- rutile TiO2 with 2 Al for Ti and 1 O vacancy in 8 formula units, lowest arrangement found, (110) film strained 50% of the way to the lattice of SnO2, space group P1, the ideal rutile cell's axes a ≤ b: PBEsol on r2SCAN+rVV10 geometries (remark: not checked against measurements) mean Z*aa(Al) 3.46 e, average Z*bb(Al) 3.48 e, mean Born effective charge Z*cc of Al 3.59 e, mean Z*aa(Ti) 5.26 e, average Z*bb(Ti) 5.31 e, mean Born effective charge Z*cc of Ti 5.79 e
- TiO2 (anatase, 8 f.u.) with 2 of the Ti sites occupied by Al and 1 of the O sites vacant, lowest arrangement found, (101) film at -2% biaxial strain, space group P-1, the ideal anatase cell's axes: PBEsol on r2SCAN+rVV10 geometries (remark: not checked against measurements; the anatase cell is partly reconstructed; functionals give different space groups; for one orientation of the dopants) mean Z*aa(Al) 3.40 e, average Z*bb(Al) 2.80 e, mean Born effective charge Z*cc of Al 3.64 e, mean Z*aa(Ti) 5.11 e, average Z*bb(Ti) 5.21 e, mean Born effective charge Z*cc of Ti 5.00 e
- rutile TiO2 with 2 Al_Ti and 1 V_O per 8-f.u. cell, fully strained (110) epilayer on RuO2, lowest-energy configuration sampled, SG Cm, axes as in ideal rutile, a ≤ b: PBEsol on r2SCAN+rVV10 geometries (remark: not checked against measurements) mean Z*aa(Al) 3.49 e, average Z*bb(Al) 3.49 e, mean Born effective charge Z*cc of Al 3.51 e, mean Z*aa(Ti) 5.27 e, average Z*bb(Ti) 5.27 e, mean Born effective charge Z*cc of Ti 6.03 e
- rutile TiO2 with 2 Al for Ti and 1 O vacancy in 16 formula units, lowest arrangement found, (110) film clamped to the lattice of SnO2, space group P1, the ideal rutile cell's axes a ≤ b: PBEsol on r2SCAN+rVV10 geometries (remark: not checked against measurements; the rutile cell can't hold a distortion that may lower it; for one orientation of the dopants) mean Z*aa(Al) 3.60 e, average Z*bb(Al) 3.84 e, mean Born effective charge Z*cc of Al 3.77 e, mean Z*aa(Ti) 5.07 e, average Z*bb(Ti) 5.07 e, mean Born effective charge Z*cc of Ti 5.91 e
- 4-formula-unit perovskite SrTiO3 cell containing 1 Al and 1 Nb in place of Ti atoms, minimum-energy configuration among those sampled, fully optimized, P4/m symmetry, a ≤ b ≤ c in pseudocubic notation: PBEsol on r2SCAN+rVV10 geometries (remark: not checked against measurements) mean Z*aa(Al) 4.02 e, average Z*bb(Al) 4.02 e, mean Born effective charge Z*cc of Al 4.06 e, mean Z*aa(Ti) 6.32 e, average Z*bb(Ti) 6.32 e, mean Born effective charge Z*cc of Ti 7.24 e
- rutile TiO2 with 2 Al_Ti and 1 V_O per 8-f.u. cell, min-energy config. found, (101) film, 50% of full strain to MoO2 lattice, SG P1, ideal rutile axes: PBEsol on r2SCAN+rVV10 geometries (remark: not checked against measurements) mean Z*aa(Al) 3.39 e, average Z*bb(Al) 3.50 e, mean Born effective charge Z*cc of Al 3.54 e, mean Z*aa(Ti) 4.86 e, average Z*bb(Ti) 5.01 e, mean Born effective charge Z*cc of Ti 6.33 e
- rutile TiO2 with 2 Al_Ti and 1 V_O per 8-f.u. cell, fully strained (110) epilayer on IrO2, lowest-energy configuration sampled, SG Cm, axes as in ideal rutile, a ≤ b: PBEsol on r2SCAN+rVV10 geometries (remark: not checked against measurements) mean Z*aa(Al) 3.50 e, average Z*bb(Al) 3.50 e, mean Born effective charge Z*cc of Al 3.52 e, mean Z*aa(Ti) 5.28 e, average Z*bb(Ti) 5.28 e, mean Born effective charge Z*cc of Ti 5.70 e
- rutile TiO2 with 1 Al for Ti and 1 interstitial H in 8 formula units, lowest arrangement found, (101) film clamped to the lattice of SnO2, space group P1, the ideal rutile cell's axes: PBEsol on r2SCAN+rVV10 geometries (remark: not checked against measurements; for one orientation of the dopants) mean Z*aa(Al) 3.50 e, average Z*bb(Al) 3.56 e, mean Born effective charge Z*cc of Al 3.94 e, mean Z*aa(Ti) 5.17 e, average Z*bb(Ti) 5.03 e, mean Born effective charge Z*cc of Ti 6.79 e
- (111) SrTiO3/LaAlO3 perovskite SL, alternating 1 and 1 cation layers, zero stress, space group I-4, pseudocubic axes with a ≤ b ≤ c: PBEsol on r2SCAN+rVV10 geometries (remark: not checked against measurements; its symmetry isn't settled) mean Z*aa(Al) 3.81 e, average Z*bb(Al) 3.81 e, mean Born effective charge Z*cc of Al 3.84 e, mean Z*aa(Ti) 5.36 e, average Z*bb(Ti) 5.36 e, mean Born effective charge Z*cc of Ti 5.37 e